DFT results

HSE06 with spin–orbit coupling gives positive charge carriers (holes) in Sr2BiGaO6 in I4/m, No. 87 a Seebeck coefficient at 600 K (doping 1e+18 per cm³) of 827 μV/K, a Seebeck coefficient at 600 K (doping 1e+19 per cm³) of 628 μV/K, a Seebeck coefficient at 600 K (doping 1e+20 per cm³) of 431 μV/K and a Seebeck coefficient at 600 K (doping 1e+21 per cm³) of 236 μV/K.

DFT-r2SCAN predicts that CuAuF5 in P-1, No. 2 has a quadrupole coupling size (Au) of 265 MHz and a highest NQR line (Au) of 133 MHz.

r²SCAN+rVV10 predicts that Imma SiB3(010) on P-3m1 TiS2(0001) has an interface dipole of -1.13 eV.

r²SCAN+U predicts that BaLa3Ti4O12 in P1 has a magnetisation of 0.14 T.

DFT-r2SCAN gives Ca5Au in Pnma, No. 62 a field gradient Vzz (Au) of -15.3 ×10²¹ V/m², a field gradient's asymmetry (Au) of 0.56, a quadrupole coupling size (Au) of 203 MHz and a highest NQR line (Au) of 107 MHz.

DFT-r2SCAN gives the neutral lanthanum vacancy in LaCuOS (lanthanum copper oxysulfide) in P4/nmm, No. 129 (La-rich limit) (remark: ends as another defect, in which one Cu atom has left its own site and ends 1.1 Å from the empty one) a change of net moment of 1 μB.

DFT-r2SCAN gives YSc3 in P63/mmc, No. 194 an electrons outside the atoms per formula unit of 0.11.

HSE06 with spin–orbit coupling gives InP/Al0.9375Ga0.0625P0.5Sb0.5 on InP(001) (remark: the electron barrier from the first layer into the second and hole barrier from the first layer into the second missed their lab checks) an electron barrier from the first layer into the second of 0.435 eV.

r²SCAN+rVV10 gives Ca5SbP2 in I4/mcm a formation energy of -1.29 eV per atom.

r²SCAN with HSE06 band edges gives a sulfur antisite on the oxygen site in La5O2NS4 in C2/m, No. 12 (most favourable growth environment for this defect, position 4i, (x, y, z) = (0.5, 0, 0.09)) (remark: further charges may be stable) a formation energy with Fermi level at valence band top (charge 0) of 1.01 eV.

r²SCAN with spin–orbit coupling gives MgMnF6 in P-31c a magnetic anisotropy constant of -0.11 MJ/m³ and a magnetic anisotropy energy of -0.063 meV per magnetic atom.

DFT-r2SCAN gives TbPaGe2O8 in I-4m2, No. 119 (remark: 4f levels left out) a formation energy with spin-orbit coupling of -2.908 eV/atom.

DFT-HSE06 predicts that a tungsten antisite on the nitrogen site in Mg3WN4 in Pmn21, No. 31 (2a site at (0, 0.83, 0.14)) (remark: further charges may be stable) has a transition level below conduction band (-2/-3) of 0.06 eV.

r²SCAN+rVV10 with HSE06 band edges gives hexagonal TaSi2(10-10) on orthorhombic BiInO3(100) (remark: this method failed a lab check: a barrier's change between two metals on one substrate) an electron barrier of 1.05 eV.

r²SCAN with spin–orbit coupling predicts that Nb2FeIr5 in Amm2, No. 38 has an orbital moments (spins along c, Fe) of 0.089 μB.

DFT-r2SCAN gives Sc3Sn in Pmmn an electrons outside the atoms per formula unit of 0.03.

DFT-r2SCAN gives CaAu2Ga2 in I4/mmm, No. 139 a quadrupole coupling size (Au) of 150 MHz and a highest NQR line (Au) of 75.0 MHz.

r²SCAN with spin–orbit coupling gives Nb4MoFe in P4/mmm, No. 123 a magnetic anisotropy constant of 0.19 MJ/m³ and a magnetic anisotropy energy of 0.12 meV per magnetic atom.

r²SCAN with spin–orbit coupling predicts that TiMnCu4Zn2 in P4/mmm has an orbital moments (spins along c, Mn) of 0.007 μB and an orbital moments (spins along a, Mn) of 0.009 μB.

DFT-r2SCAN predicts that CaMg2Au2Al2 in R-3m, No. 166 has a field gradient Vzz (Au) of 18.2 ×10²¹ V/m², a field gradient's asymmetry (Au) of 0.00, a quadrupole coupling size (Au) of 241 MHz and a highest NQR line (Au) of 121 MHz.

HSE06 with spin–orbit coupling predicts that Sb2S3 (antimony(III) sulfide) in R-3m, No. 166 has a undoped Seebeck coefficient (300 K) of -488 μV/K.

DFT-HSE06 predicts that Mg3FeO6 in R-3, No. 148 has a sizes of the largest moments within atomic spheres (Fe) of 2.72 μB and a sizes of the largest moments within atomic spheres (O) of 0.41 μB.

DFT-r2SCAN gives PdAuGa4 in P4/mmm, No. 123 a field gradient Vzz (Au) of -2.95 ×10²¹ V/m² and a field gradient's asymmetry (Au) of 0.00.

DFT-r2SCAN predicts that LaRuSbO6 in P312, No. 149 has a sizes of spin moments (with spin-orbit coupling, Ru) of 1.14 μB.